iridium copper telluride (IrCu<sub>2</sub>Te<sub>6</sub>) [P-31m] by DFT (PBEsol) -> formation energy -0.1 eV per atom
VPt7 [Fm-3m] by PET-OMat-S (machine-learned potential) -> formation energy -0.2 eV per atom
cobalt rhodium arsenide (CoRhAs<sub>2</sub>) [P2<sub>1</sub>/m] by HSE06 hybrid DFT -> formation energy -0.4 eV per atom
Ir-Au compound Ir<sub>3</sub>Au [I4/mmm] by SCAN (remark: doubtful: it includes the strain energy of another functional's geometry) -> formation energy 0.4 eV per atom
tantalum hafnium nitride (TaHf<sub>7</sub>N<sub>4</sub>) [P3m1] by MACE-MPA-0 (machine-learned potential) -> formation energy -1.2 eV per atom
Cd2Hg6S5Te3 [P3m1] by r2SCAN meta-GGA (remark: doubtful) -> formation energy -0.3 eV per atom
CaTiGe2O7 [C2] by vdW-DF-C09 (remark: doubtful: it includes the strain energy of another functional's geometry) -> formation energy -2.5 eV per atom
Y4SiSe3 [I4/mmm] by DFT-LDA (remark: doubtful: it includes the strain energy of another functional's geometry) -> formation energy -1.7 eV per atom
C14H14N4Se6 [P-1] by r2SCAN+D3(BJ) -> formation energy 0.0 eV per atom
Mn2Fe2CoNi3 [Fmmm] by PET-OMat-S (machine-learned potential) (remark: doubtful: the cells may differ in a second way, such as a distortion that only some of them made, so their differences needn't come from the stated change) -> formation energy 0.0 eV per atom
Ge2SnTe4 [C2/m] by r2SCAN meta-GGA -> formation energy -0.1 eV per atom
platinum nickel palladium selenide (Pt<sub>2</sub>NiPdSe<sub>8</sub>) [P-1] by r2SCAN meta-GGA (remark: doubtful: it includes the strain energy of another functional's geometry) -> formation energy -0.4 eV per atom
V-Cr compound V<sub>3</sub>Cr<sub>5</sub> [P4/mmm] by RPA@r2SCAN -> formation energy -0.1 eV per atom
Sr3Ag2Zn2Sb4 [P-3m1] by DFT-LDA (remark: doubtful: it includes the strain energy of another functional's geometry) -> formation energy -0.6 eV per atom
Pd3CoPtNi7 [Pmm2] by PET-OMat-S (machine-learned potential) -> formation energy 0.0 eV per atom
ordered Hf<sub>0.75</sub>Zr<sub>0.25</sub>Sb<sub>0.5</sub>As<sub>0.5</sub> [P-6m2] by DFT (PBEsol) -> formation energy -0.9 eV per atom
TiNbCo5Ni [Pmm2] by DFT-LDA (remark: doubtful) -> formation energy -0.3 eV per atom
barium titanium selenide (BaTiSe<sub>3</sub>) [P6<sub>3</sub>/mmc] by DFT (PBEsol) -> formation energy -1.5 eV per atom
Ti8Co3Cu5 [P4mm] by DFT (PBEsol) -> formation energy -0.1 eV per atom
Mo2N [P-31m] by DFT (PBEsol) -> formation energy -0.4 eV per atom [experimental value: Mo2N (phase not stated): formation enthalpy = -19.5 kcal/mol (298 K)]
Ca<sub>2</sub>Fe<sub>2</sub>Ge<sub>2</sub>C [C2/m] by DFT (PBEsol) -> formation energy -0.4 eV per atom
sodium tantalum fluoride (NaTaF<sub>3</sub>) [Imma] by DFT (PBEsol) (remark: doubtful: the cells may be in different spin or electronic states, so their differences needn't come from the stated change) -> formation energy -1.9 eV per atom
Mn-Co-In compound Mn<sub>2</sub>CoIn [F-43m] by RPA@PBEsol (remark: doubtful: it includes the strain energy of another functional's geometry) -> formation energy 0.0 eV per atom
ordered Ba<sub>1.5</sub>Ca<sub>0.5</sub>Ag<sub>2</sub>SeTeF<sub>2</sub> [I4mm] by r2SCAN meta-GGA -> formation energy -2.2 eV per atom
Hf-Pd-Cu compound HfPd<sub>2</sub>Cu [P4/mmm] by HSE06 hybrid DFT (remark: doubtful: it includes the strain energy of another functional's geometry) -> formation energy -0.7 eV per atom
MgHgZn2TeSe3 [Cc] by r2SCAN meta-GGA -> formation energy -0.8 eV per atom
Ca2Fe2Sn2C [C2/m] by DFT (PBEsol) -> formation energy -0.3 eV per atom
Na<sub>2</sub>Bi<sub>2</sub>O<sub>2</sub>SSe [Cm] by r2SCAN meta-GGA -> formation energy -1.1 eV per atom
Rb2CdZnF6 [Fm-3m] by optB88-vdW -> formation energy -2.8 eV per atom
niobium nickel germanide (NbNi<sub>6</sub>Ge<sub>6</sub>) [P6/mmm] by DFT (PBEsol) -> formation energy -0.4 eV per atom
Pt2FeNi [Imm2] by RPA@PBEsol (remark: doubtful: it includes the strain energy of another functional's geometry) -> formation energy -0.1 eV per atom
Ca-Pt-Hg compound Ca<sub>2</sub>Pt<sub>2</sub>Hg [Immm] by vdW-DF3-opt2 -> formation energy -0.8 eV per atom